{"formula": "a-GaZnO (Ga:Zn = 1:5)", "case": "Zn atom (bonded to 4 O; 3.62 Å from the defect) at interstitial H (charge -1; as a hydroxyl; nearest metals Zn at 2.3 Å, Zn at 2.3 Å, Ga at 2.4 Å, Zn at 2.4 Å and Zn at 2.6 Å)", "xc": "r²SCAN", "remark": "such values missed their lab check; a learned potential made the glass; it may ionize in a larger cell; metals trap two of the electrons, and in HSE06 such forms are almost never as stable as charge +1", "⁶⁷Zn C_Q [MHz]": 23.1, "electric-field-gradient (EFG) asymmetry η": 0.83}
{"formula": "amorphous In-Zn oxide (In:Zn = 1:5)", "case": "Zn atom (bonded to 4 O at 1.98 to 2.07 Å), defect-free, quenched sample 6", "xc": "r²SCAN", "remark": "such values missed their lab check; a learned potential made the glass", "⁶⁷Zn C_Q [MHz]": 19.8, "electric-field-gradient (EFG) asymmetry η": 0.36}
{"formula": "amorphous 1:3:6 indium-gallium-zinc oxide", "case": "Zn atom (bonded to 5 O; 4.00 Å from the defect) at an O vacancy holding one H (charge -1; as H on metal; the missing O was bonded to 1 In, 1 Ga and 2 Zn; nearest metals Zn at 1.5 Å, Ga at 1.7 Å, Zn at 2.0 Å, In at 2.6 Å and Ga at 3.5 Å)", "xc": "LAK on r2SCAN geometries", "remark": "such values missed their lab check; a learned potential made the glass; metals trap two of the electrons, and in HSE06 such forms are almost never as stable as charge +1", "⁶⁷Zn C_Q [MHz]": 16.7}
{"formula": "a-InZnO (In:Zn = 1:2)", "case": "Zn atom (bonded to 5 O; to 4 O without the defect; 3.07 Å from the defect) at an O vacancy holding one H (charge +1; as H on metal; the missing O was bonded to 1 In and 3 Zn; nearest metals Zn at 1.7 Å, Zn at 2.0 Å, Zn at 2.3 Å, In at 2.8 Å and In at 3.1 Å)", "xc": "LAK on r2SCAN geometries", "remark": "such values missed their lab check; a learned potential made the glass; includes a lasting rearrangement of the glass", "⁶⁷Zn C_Q [MHz]": 15.9}
{"formula": "a-GaZnO (Ga:Zn = 1:2)", "case": "Zn atom (bonded to 4 O; 3.22 Å from the defect) at an O vacancy holding one H (charge +1; as H on metal; the missing O was bonded to 1 Ga and 3 Zn; nearest metals Zn at 1.8 Å, Zn at 1.9 Å, Zn at 2.8 Å, Ga at 3.0 Å and Zn at 3.2 Å)", "xc": "HSE06 on r2SCAN geometries", "remark": "such values missed their lab check; a learned potential made the glass; includes a lasting rearrangement of the glass", "⁶⁷Zn C_Q [MHz]": -17.0}
{"formula": "a-GaZnO (Ga:Zn = 1:1)", "case": "Zn atom (bonded to 4 O; 3.90 Å from the defect) at an O vacancy (charge +2; the missing O was bonded to 2 Ga and 1 Zn; nearest metals Ga at 2.0 Å, Ga at 2.4 Å, Zn at 2.7 Å, Ga at 3.5 Å and Ga at 3.7 Å)", "xc": "r²SCAN", "remark": "such values missed their lab check; a learned potential made the glass", "⁶⁷Zn C_Q [MHz]": 5.1, "electric-field-gradient (EFG) asymmetry η": 0.64}